With rev-vdW-DF2, we obtain for In2TeSe (P4/mmm) (at 3 GPa) (remark: doubtful: the k-mesh, or the interpolation on it, may be too coarse) a density of states within about 0.2 eV of the Fermi energy of 0.487 states/eV per atom and a mean Fermi speed of 6.916 10⁵ m/s.

Calculations on A15 V₃Sb with DFT (PBEsol) yield a density of states within about 0.2 eV of the Fermi energy of 0.673 states/eV per atom.

With SCAN, we obtain for NiPdCoSi₆ (Imm2, No. 44) (-0.8% uniaxial strain along [010]) a density of states within about 0.2 eV of the Fermi energy of 0.142 states/eV per atom.

With LAK, we obtain for IrPbPAs (P3m1, No. 156) (+1% biaxial strain in the (0001) plane) a density of states within about 0.2 eV of the Fermi energy of 0.384 states/eV per atom and a mean Fermi speed of 6.716 10⁵ m/s.

With DFT-LDA, we obtain for Ag₃Li (Pm-3m, No. 221) (remark: doubtful) a density of states within about 0.2 eV of the Fermi energy of 0.320 states/eV per atom and a mean Fermi speed of 9.561 10⁵ m/s.

Calculations on Be₃AlPBi₂ (P-6m2, No. 187) with RPBE yield a density of states within about 0.2 eV of the Fermi energy of 0.240 states/eV per atom.

Calculations on AlTiSc₂O₆ (P4/mmm, No. 123) with DFT (PBE) yield a density of states within about 0.2 eV of the Fermi energy of 0.337 states/eV per atom.

Calculations on ordered Cd₀.₅Zn₀.₅O (P4/mmm, No. 123) with vdW-DF-C09 yield a density of states within about 0.2 eV of the Fermi energy of 0.072 states/eV per atom.